CoNi4Si10 (space group #87), at a pressure of 2.5 GPa / LDA / volume 12.4 Å³ per atom
LiAuCl2 (space group #156) / GW (G₀W₀@LDA) / theoretical band gap 2.88 eV
Mg2TiFe3O8 (space group C2/c) / PBE+U / largest spin moment on one atom 4.310 μB
PdCoSi2 (space group #123) / MACE-MPA-0 (machine-learned potential) (remark: doubtful: it relaxed to a cell whose proportions differ from the given one's by over 8%; without LO-TO splitting) / top optical phonon 343 cm⁻¹
MgCdTe2 (space group #160), (0001) in-plane biaxial strain of -1% / PBEsol / volume 33.4 Å³ per atom
Pb2Bi2Se5 (space group #164), ε_biax = +2% in the (0001) plane, all other strains zero / rev-vdW-DF2 / energy relative to the unstrained cell 6.342 meV/atom / mean in-plane stress, positive in tension 1.902 GPa
CdAs2 (space group #98), (001) in-plane biaxial strain of +3% / r2SCAN (remark: without LO-TO splitting) / top optical phonon 249 cm⁻¹
ZrBr4 (space group #13), (001) in-plane biaxial strain of -1.5% / optB86b-vdW (remark: doubtful) / hole mass (harmonic mean over directions) 1.176 m_e
La2SSe2 (space group #187) / PBEsol / volume 33.9 Å³ per atom
Ge3SiO8 (space group #65) / PBE / volume 9.3 Å³ per atom
BaSrHf2O6 (space group P4/mmm), +2.4% uniaxial strain along [110], other dimensions held / PBEsol (remark: doubtful) / hole mass (harmonic mean over directions) 1.216 m_e
In4NPAs2 (space group #6) / PBEsol+D3 / energy of formation -0.11 eV per atom
PtTe (space group #166), +1% [1-100] uniaxial strain / PBE+D3(BJ) / density of states within about 0.2 eV of the Fermi level 0.480 states/eV per atom / mean Fermi velocity 8.210 10⁵ m/s / energy relative to the unstrained cell 0.543 meV/atom / uniaxial stress, positive in tension 0.834 GPa
C40 CrSi2 / r2SCAN / density 5.168 g/cm³ / mean distance to the nearest neighbour 2.452 Å / lattice constant a 4.366 Å / lattice constant c 6.315 Å / mean distance from the Cr site to its 10 nearest neighbours 2.494 Å [lab value: density = 4910 kg/m³ (C40), a = 4.431 Å (C40 type, 298 K)]
GaAl3N4 (space group #8), Cm configuration, 46% heteroatomic pairs / PBEsol / energy of formation -1.29 eV per atom
Sc5B2N7 (space group #160) / PBEsol / hole mass (harmonic mean over directions) 4.615 m_e
YInN2 (space group R-3m) / PBEsol / energy of formation -0.89 eV per atom
Cd2PbP2 (space group P-4m2) / PET-MAD-S 1.6 (machine-learned potential) / bulk modulus 61 GPa
GaAlSb2 (space group #115), (001) in-plane biaxial strain of -2% / RPBE / lowest optical phonon at the zone centre (negative if imaginary) 60.79 cm⁻¹
LiInSe2 (space group #123) / PBEsol / theoretical band gap 0.00 eV [lab value: LiInSe2 (Pna21): band gap = 2.86 eV]
SC16 GaAs, at a pressure of 2 GPa / GFN1-xTB (tight binding) / lowest optical phonon at the zone centre (negative if imaginary) 54.76 cm⁻¹
Ga6Se7 (space group #11) / PBEsol / mean distance from the Ga site to its first shell of neighbours 2.698 Å
Cr2CoPb (space group Fm-3m) / PBE / volume 16.2 Å³ per atom
VW2S5Se, two-dimensional structure, in the NbW2S5Se lattice / PBE / mean distance to the nearest neighbour 2.412 Å / height between the outermost atoms 3.220 Å / mean distance from the V site to its 6 nearest neighbours 2.423 Å